MgZn$_{5}$STe$_{3}$Se$_{2}$ in Pm was studied in SevenNet-l3i5+D3(BJ) (machine-learned potential), where its energy of formation equals -0.62 eV per atom.
Ag$_{2}$CuAl$_{2}$(10-11) in R-3m (d$_{slab}$ = 9.9 Å) was studied in DFT-LDA, where its work function equals 4.23 eV.
The (11-20) surface of In5NP4 in R3m (8.1 Å film) was studied in r2SCAN+D3(BJ)-ATM, where its ionization potential equals 5.49 eV.
Within r2SCAN meta-GGA, silicon on the arsenic site (Si$_{\mathrm{As}}$) (site 1 of 4) in In$_{5}$GaAs$_{4}$Sb$_{2}$ in P3m1 (1 out of 12) is found to have a substitution energy of 1.51 eV.
Within GGA-PBEsol, Hg substituting for In (next to 2 Ir) in BaIrIn4 in Pmma (1 in 16) is found to have a density of states within about 0.4 eV of the Fermi level of 0.421 states/eV per atom.
The (0001) surface of Au3In3Sn in R-3 (11.3 Å film) was studied in GGA-PBEsol, where its surface energy equals 0.54 J/m².
Within HLE17, gallium on the copper site (Ga$_{\mathrm{Cu}}$) (site 3 of 3) in Pt$_{2}$Cu$_{5}$Zn in Pbam (1 out of 20) is found to have a density of states within about 0.4 eV of the Fermi level of 0.218 states/eV per atom.
Within HSE06 hybrid DFT, La$_{2}$ScZn(110) in P4mm (d$_{slab}$ = 7.5 Å) (remark: doubtful: it includes the strain energy of another functional's geometry) is found to have a surface energy of 0.82 J/m².
Within r2SCAN meta-GGA, germanium on the silicon site (Ge$_{\mathrm{Si}}$) in Cu$_{2}$HgSiS$_{2}$Se$_{2}$ in Fmm2 (1 out of 4) is found to have a lattice constant a of 7.931 Å, a lattice constant b of 7.976 Å, a lattice constant c of 10.63 Å, a mean distance from the doped site to its 4 nearest neighbours of 2.322 Å and a change in volume per atom of 0.812 %.
Within r2SCAN meta-GGA, tungsten on the aluminum site (W$_{\mathrm{Al}}$) in AlSb in F-43m (1 out of 27) is found to have a net spin moment of the cell of 1 μB and a largest spin moment on one atom of 0.780 μB.
Hf$_{3}$Ta$_{4}$TiSi$_{4}$ in Amm2 was studied in r2SCAN meta-GGA, where its transverse speed of sound in a polycrystal equals 3.338 km/s and its elastic Debye temperature equals 429.1 K.
Be$_{12}$Cd$_{4}$Zn$_{8}$Te$_{23}$Br in P3m1 was studied in GGA-PBEsol (remark: doubtful: the moment doesn't fit the electron count, so bands are partly filled on this k-mesh), where its largest spin moment on one atom equals 0.032 μB.